formula	system	functional	remark	transition level below conduction band (+1/0) [eV]	transition level below conduction band (0/-1) [eV]	transition level above valence band (+1/-1) [eV]	transition level above valence band (+1/0) [eV]	transition level above valence band (0/-1) [eV]
substitutional nitrogen impurity (N_O) in amorphous InGaZnO$_{4}$	fourfold O site in the pristine host, with Zn at 1.91 Å and In at 2.09, 2.18 and 2.27 Å	HSE06 (relaxed in HSE06)	a learned potential made the glass; not checked against measurements, and a related check on crystals missed; one site in one model	1.78	1.25	1.22	0.96	1.48